DFT results

rhombohedral Cd4 Mg3 S6 Se1 [No. 160] by HSE06 -> calculated band gap 2.15 eV
tetragonal Gd3 Si2 [No. 127] by LDA -> calculated band gap 0.00 eV
orthorhombic C2 N2 O1 [No. 61] by LDA -> calculated band gap 5.59 eV
Ti3InN [Pm-3m], -1.6% uniaxial strain along [001] by HSE06 -> calculated band gap 0.00 eV
hexagonal Ag1 Cu1 O4 Sc2 [No. 187] by evGW0@r²SCAN -> calculated band gap 3.18 eV
Hf4NiP [P4/mcc] by LDA -> calculated band gap 0.00 eV
hexagonal As2 Ca1 Tl2 [No. 194] by HSE06 -> calculated band gap 0.00 eV
monoclinic In3 Ir4 Zn3 [No. 10], on the lattice of Ir4In3Pb3 by r2SCAN -> calculated band gap 0.00 eV